Computed values

Task: estimate the LDA (VWN) result for rock-salt barium sulfide.
Answer: calculated smallest direct gap 2.156 eV
Experiment gives it a smallest direct gap of 3.94 eV (NaCl type, single crystal, 2 K, direct gap at X point).

Q: What does PBE+U give for cubic SrTiO3 [Pm-3m]?
A: The calculated smallest direct gap is 2.609 eV.
In experiments on it, the smallest direct gap is 3.75 eV (cubic perovskite, Γ-Γ).

Task: estimate the HSE06@PBE result for monoclinic carbon dioxide [C2/c, No. 15].
Answer: calculated smallest direct gap 9.576 eV

Task: estimate the GW (G0W0@PBE) result for trigonal LaAlTe$_{3}$ [P3m1, No. 156].
Answer: calculated smallest direct gap 1.026 eV

Task: estimate the HSE06 result for a 2D sheet of In$_{6}$Se$_{5}$S (uniaxial ε = +2% along the shortest lattice translation).
Answer: calculated smallest direct gap 2.274 eV

Task: estimate the HSE06@PBE result for monoclinic In$_{4}$S$_{5}$Se [C2, No. 5] (+0.5% strain applied along the [100] axis) (remark: doubtful: the step to a band edge, which was taken from another method's bands, may not hold here).
Answer: calculated smallest direct gap 1.386 eV

Task: estimate the HSE06@PBE result for trigonal In$_{3}$GaSe$_{3}$S [P3m1, No. 156] (-1.6% (0001) biaxial strain).
Answer: calculated smallest direct gap 1.392 eV

Task: estimate the LDA result for tetragonal SnWO$_{5}$ [I4mm, No. 107] (under an applied pressure of 3 GPa).
Answer: calculated smallest direct gap 2.332 eV